Computed values

Formula & Case & Functional & Remark & Electron-impact total ionization cross section (TICS) at 8 eV [Å²] & Electron-impact total ionization cross section (TICS) at 10 eV [Å²] & Electron-impact total ionization cross section (TICS) at 12 eV [Å²] & Electron-impact total ionization cross section (TICS) at 15 eV [Å²] & Electron-impact total ionization cross section (TICS) at 20 eV [Å²] & Electron-impact total ionization cross section (TICS) at 30 eV [Å²] \\
\hline
gaseous Hf(EtCp)(NMe2) & name: (dimethylamido)(ethylcyclopentadienyl)hafnium & binary-encounter-Bethe (BEB) theory on Hartree-Fock orbitals with an ωB97M-V threshold & not checked against measurements; Hartree-Fock's electronic state may differ from DFT's; spin-contaminated & 1.13 & 2.64 & 4.43 & 7.24 & 13.2 & 21.7 \\